Simulation summary

Compound & System & Method & Theoretical band gap E$_{g}$ [eV] & observed \\
\hline
olivine-type Mg$_{2}$GeSe$_{4}$ & geometry optimized with r2SCAN & r2SCAN's gap plus its shift to 300 K, by r2SCAN's harmonic phonons, and in part a learned potential's expansion of a structure that it relaxed and DFT didn't & 1.60 & band gap = 2.02 eV (orthorhombic, single crystal) \\